First-principles data

Q: What does r2SCAN give for titanium iridium silicide (Ti3IrSi4) (space group Pm) (uniaxially strained by -2% along [001])?
A: The DOS near EF (about ±0.2 eV) is 0.473 states/eV per atom.

Task: estimate the PBE0@PBE result for LiBS2 (space group R3m) (at 2 GPa).
Answer: calculated E_gap 2.62 eV

Task: estimate the EAM (force field) result for Ta2Mo3Co3 (space group Amm2) (at 7.5 GPa).
Answer: volume 14.0 Å^3/atom

Q: What does SevenNet-0 (machine-learned potential) give for barium chromium antimonide (BaCrSb2) (space group I4/mmm)?
A: The volume is 30.1 Å^3/atom.